First-principles data

crystal & space group & theory & remark & net magnetic moment [μB per atom] \\
\hline
Al3VO6 & P2 & r²SCAN & - & 0.00 \\
Al3Be3Ir5Os3Sn5Ta8 & R3m, No. 160 & r²SCAN & - & 0.00 \\
Au3Sb4P8IF48 & P-1 & HSE06+D3 & - & 0.00 \\
cubic perovskite O3SrV & - & r²SCAN+rVV10 & the magnetic order is undecided & 0.20 \\
Li2AgAs & Cmcm & r²SCAN+rVV10 & - & 0.00 \\
Mg8MnMo15O32 & P-1, No. 2 & r²SCAN+U & - & 0.00 \\
MnHfO3 & Ibca & r²SCAN+U & - & 0.00 \\
CoO10Ta3Ti & P4_2nm, No. 102 & r²SCAN & - & 0.00 \\
Hf4Zr7TaN12 & C2/m & r²SCAN & - & 0.00 \\
As7PtTe14Ti14 & R-3, No. 148 & r²SCAN & - & 0.00 \\
Ca2Pt & I4/mcm, No. 140 & r²SCAN+rVV10 & - & 0.00 \\
CdMg2Te3 & Pnnm, No. 58 & r²SCAN+rVV10 & - & 0.00 \\
gadolinite-(Y) (Be2FeO10Si2Y2) & - & HSE06 & the magnetic order is undecided & 0.24 \\
As2S6Sr3 & R3c, No. 161 & optB86b-vdW & - & 0.00 \\
BiGdO3 & P4_2/m, No. 84 & r²SCAN & the magnetic order is undecided & 0.00 \\
CdMgSe4Zn2 & I-42m, No. 121 & HSEsol & - & 0.00 \\
CsN5Zr4 & R-3m, No. 166 & r²SCAN+rVV10 & - & 0.00 \\
Ag5Cu3Pt8 & R-3m, No. 166 & r²SCAN+rVV10 & - & 0.00 \\
Ba3Pd4Y & P2_1/m, No. 11 & r²SCAN & - & 0.00 \\
N6Pt19Ti13 & Pm-3m, No. 221 & PBEsol & - & 0.00 \\
Al2GaInN4 & I-42m, No. 121 & r²SCAN & - & 0.00 \\
Bi2CaO6 & P-31m, No. 162 & HSEsol & - & 0.00 \\
AsGe8Te & Cmc2_1, No. 36 & r²SCAN+D4 & - & 0.00 \\
ordered Sn0.1Ge0.9 & I-4, No. 82 & r²SCAN & - & 0.00 \\
Be2GaGe2N5 & C222_1, No. 20 & r²SCAN & - & 0.00 \\
PoTe5Y4 & Cm, No. 8 & r²SCAN+rVV10 & - & 0.00 \\
Be2GaPN4 & Pc & r²SCAN & - & 0.00 \\
disodium metasilicate (Na2SiO3) & Pnma, No. 62 & r²SCAN & - & 0.00 \\
Zr6Zn23Si & Fm-3m & r²SCAN & - & 0.00 \\
PaV44 & I4/mmm, No. 139 & r²SCAN & the magnetic order is undecided & 0.00 \\
Au4MgO8PtSc2 & C2/m, No. 12 & r²SCAN & - & 0.00 \\
lanthanum orthoborate (LaBO3) & P2_13, No. 198 & r²SCAN & - & 0.00 \\